Computed values

S/h-BN (one atom on a pristine free-standing monolayer) was studied in r²SCAN+rVV10 (remark: r2SCAN+rVV10 missed the one such barrier measured; bonds of the sheet break open; the atom probably desorbs more easily than it passes), where its activation barrier for migration from the landing site through the 2D layer equals 6.61 eV.

single Zn atom on freestanding 1H-NbS$_2$ monolayer with an S divacancy formed by removing the top and bottom S atoms of one column was studied in rev-vdW-DF2 (remark: not checked against measurements), where its ΔE‡ for passage through the sheet, relative to the landing site equals 1.76 eV.

Within HSE06+rVV10 on r²SCAN+rVV10 geometries, one Y atom on free-standing graphene with a divacancy rebuilt as three pentagons and three heptagons (remark: not checked against measurements; an electronic state is unsure) is found to have a ΔE‡ for passage through the sheet, relative to the landing site of 6.57 eV.

one Ir adatom on 2% biaxially tensile-strained free-standing monolayer 1H-MoS$_2$ with two S vacancies, one on each face, as near as they can be was studied in HSE06+rVV10 on r²SCAN+rVV10 geometries (remark: not checked against measurements; leaving the opening costs more), where its ΔE‡ for passage through the sheet, relative to the landing site equals 0.59 eV.

Within r²SCAN+rVV10, one Zr adatom on free-standing monolayer 1H-MoS$_2$ with a 21.8° pentagon-heptagon tilt boundary containing S-S bonds (remark: not checked against measurements; a trap on the path costs more to leave; leaving the opening costs more) is found to have a ΔE‡ for passage through the sheet, relative to the landing site of 0.06 eV.

Within RPBE on r²SCAN+rVV10 geometries, an Li adatom on suspended graphene containing a divacancy (DV) (remark: not checked against measurements) is found to have a ΔE‡ for passage through the sheet, relative to the landing site of 1.51 eV.

one In atom on free-standing monolayer h-BN with a divacancy was studied in HSE06+rVV10 on r²SCAN+rVV10 geometries (remark: not checked against measurements; leaving the opening costs more), where its ΔE‡ for passage through the sheet, relative to the landing site equals 0.39 eV.

single Y atom on freestanding 1H-MoS$_2$ monolayer with an S divacancy formed by removing the top and bottom S atoms of one column was studied in rev-vdW-DF2 on r²SCAN+rVV10 geometries (remark: not checked against measurements), where its ΔE‡ for passage through the sheet, relative to the landing site equals 4.94 eV.

one Li atom on free-standing pristine monolayer 1T-HfS2 was studied in rev-vdW-DF2 on r²SCAN+rVV10 geometries (remark: not checked against measurements; may not be converged), where its ΔE‡ for passage through the sheet, relative to the landing site equals 3.65 eV.

Within RPBE on r²SCAN+rVV10 geometries, one Ti atom on free-standing monolayer 1H-MoTe2 with two Te vacancies, one in each face and as close as they can be (remark: not checked against measurements; assumes that the spin changes freely; leaving the opening costs more) is found to have a ΔE‡ for passage through the sheet, relative to the landing site of 1.04 eV.

Within rev-vdW-DF2 on r²SCAN+rVV10 geometries, single Ir atom on freestanding pristine monolayer 1T-SnS$_2$ (remark: not checked against measurements) is found to have a ΔE‡ for passage through the sheet, relative to the landing site of 1.80 eV.

Within RPBE on r²SCAN+rVV10 geometries, a single In adatom on freestanding graphene with one C vacancy, lattice expanded 6% in both in-plane directions (remark: not checked against measurements) is found to have a ΔE‡ for passage through the sheet, relative to the landing site of 0.68 eV.

Within RPBE on r²SCAN+rVV10 geometries, lone potassium atom on a free-standing one-layer InSe membrane with one missing Se atom in the top face (remark: not checked against measurements) is found to have a penetration barrier from above, relative to the landing site of 3.13 eV and a through-layer migration barrier for an atom landing on the lower face, relative to its landing site of 3.35 eV.

single Al atom on freestanding pristine monolayer 1T-HfS$_2$ was studied in HSE06+rVV10 on r²SCAN+rVV10 geometries (remark: not checked against measurements; may not be converged), where its ΔE‡ for passage through the sheet, relative to the landing site equals 3.57 eV.

one Ir atom on free-standing monolayer h-BN with a single B vacancy, at 2% biaxial tension was studied in rev-vdW-DF2 on r²SCAN+rVV10 geometries (remark: not checked against measurements; leaving the opening costs more), where its ΔE‡ for passage through the sheet, relative to the landing site equals 1.68 eV.

one Zn adatom on Stone-Wales-defective free-standing graphene was studied in r²SCAN+rVV10 (remark: not checked against measurements), where its ΔE‡ for passage through the sheet, relative to the landing site equals 5.70 eV.

Within r²SCAN+rVV10, one Sr adatom on free-standing monolayer h-BN with a four-atom hole (one N and its three neighbours) whose 6 rim atoms are replaced by O (remark: not checked against measurements; the atom falls into the opening, which then holds it; leaving the opening costs more) is found to have a ΔE‡ for passage through the sheet, relative to the landing site of 0.00 eV.

Within HSE06+rVV10 on r²SCAN+rVV10 geometries, Pd single atom on defective free-standing 1H-MoSe$_2$ monolayer with a seven-atom vacancy (1 Mo + its 6 Se neighbours) (remark: not checked against measurements; the empty opening is metastable; leaving the opening costs more) is found to have a ΔE‡ for passage through the sheet, relative to the landing site of 0.94 eV.

single Ta atom on freestanding monolayer h-BN with one N vacancy was studied in RPBE on r²SCAN+rVV10 geometries (remark: not checked against measurements; a trap on the path costs more to leave; from below, a trap on the path costs more to leave; leaving the opening costs more), where its penetration barrier from above, relative to the landing site equals 2.09 eV and its through-layer migration barrier for an atom landing on the lower face, relative to its landing site equals 2.10 eV.

one vanadium atom on an unsupported 1T-HfSe$_2$ monolayer with two selenium vacancies, one on each side, at the closest possible distance was studied in rev-vdW-DF2 on r²SCAN+rVV10 geometries (remark: not checked against measurements; the top is a crossing of two electronic states; the empty opening is metastable; assumes that the spin changes freely), where its ΔE‡ for passage through the sheet, relative to the landing site equals 0.68 eV and its trans-sheet penetration energy barrier measured from the deepest adsorption or binding site equals 0.83 eV.

Cu single atom on free-standing 1L 1T-PtSe$_2$ with one V_Pt was studied in r²SCAN+rVV10 (remark: not checked against measurements; may not be converged; a trap on the path costs more to leave; from below, a trap on the path costs more to leave; leaving the opening costs more), where its through-layer migration barrier for an atom landing on the lower face, relative to its landing site equals 1.16 eV.

single Ru atom on free-standing ML 1T-TiS$_2$ with a top-bottom S vacancy pair at the shortest possible separation was studied in HSE06+rVV10 on r²SCAN+rVV10 geometries (remark: not checked against measurements; the empty opening is metastable), where its ΔE‡ for passage through the sheet, relative to the landing site equals 1.06 eV.

one Mo atom on a free-standing octahedral (1T) PtS$_2$ monolayer missing one S atom from its upper face was studied in RPBE on r²SCAN+rVV10 geometries (remark: not checked against measurements; a trap on the path costs more to leave; from below, a trap on the path costs more to leave; assumes that the spin changes freely; leaving the opening costs more), where its penetration barrier from above, relative to the landing site equals 1.36 eV and its through-layer migration barrier for an atom landing on the lower face, relative to its landing site equals 1.12 eV.

one Na atom on free-standing monolayer h-BN with a four-atom hole (one N and its three neighbours) whose 6 rim atoms each carry one H was studied in r²SCAN+rVV10 (remark: not checked against measurements), where its ΔE‡ for passage through the sheet, relative to the landing site equals 1.21 eV.

Within RPBE on r²SCAN+rVV10 geometries, one Sn atom on free-standing monolayer GaS with one S vacancy in the upper face (remark: not checked against measurements; from below, a trap on the path costs more to leave; assumes that the spin changes freely) is found to have a penetration barrier from above, relative to the landing site of 2.51 eV and a through-layer migration barrier for an atom landing on the lower face, relative to its landing site of 1.51 eV.

one Ga atom on free-standing pristine monolayer 1T-HfSe2 was studied in rev-vdW-DF2 on r²SCAN+rVV10 geometries (remark: not checked against measurements; may not be converged), where its ΔE‡ for passage through the sheet, relative to the landing site equals 3.27 eV.

Within r²SCAN+rVV10, an isolated bromine atom on freestanding graphene with a one-ring, six-atom nanopore whose 6 rim carbons are replaced by oxygen (remark: r2SCAN+rVV10 missed the one such barrier measured; the atom probably desorbs more easily than it passes) is found to have an activation barrier for migration from the landing site through the 2D layer of 1.32 eV.

Within r²SCAN+rVV10, isolated Ag atom on defective free-standing ML 1H-WS$_2$ (one V_S, upper S sublayer) (remark: not checked against measurements) is found to have a penetration barrier from above, relative to the landing site of 6.98 eV and a through-layer migration barrier for an atom landing on the lower face, relative to its landing site of 5.47 eV.

Within HSE06+rVV10 on r²SCAN+rVV10 geometries, K adatom on suspended single-layer 1H-MoS$_2$ with a single Re_Mo substitution (remark: not checked against measurements) is found to have a ΔE‡ for passage through the sheet, relative to the landing site of 10.11 eV.

one Na atom on free-standing monolayer GaS with one S vacancy in the upper face was studied in HSE06+rVV10 on r²SCAN+rVV10 geometries (remark: not checked against measurements), where its penetration barrier from above, relative to the landing site equals 3.10 eV and its through-layer migration barrier for an atom landing on the lower face, relative to its landing site equals 3.23 eV.

one Na adatom on Stone-Wales-defective free-standing graphene was studied in rev-vdW-DF2 on r²SCAN+rVV10 geometries (remark: not checked against measurements), where its ΔE‡ for passage through the sheet, relative to the landing site equals 8.21 eV.

single Pd atom on free-standing monolayer 1H-WSe$_2$ with a single W vacancy was studied in r²SCAN+rVV10 (remark: not checked against measurements; leaving the opening costs more), where its penetration barrier from above, relative to the landing site equals 0.04 eV and its through-layer migration barrier for an atom landing on the lower face, relative to its landing site equals 0.04 eV.